DFT results

Ti$_2$CuAl in Cmmm, at a pressure of 6 GPa / r2SCAN / DOS within ~0.2 eV of E$_F$ 0.896 states/eV per atom / mean Fermi velocity ⟨v$_F$⟩ 3.275 10⁵ m/s
Au3In3N2Sb2 in P4mm / LDA / DOS within ~0.2 eV of E$_F$ 0.421 states/eV per atom
SnGePb3 in Cm / PBEsol / DOS within ~0.2 eV of E$_F$ 0.211 states/eV per atom
ZrVN$_2$ in P$\bar{6}$m2 / AM05 / DOS within ~0.2 eV of E$_F$ 0.486 states/eV per atom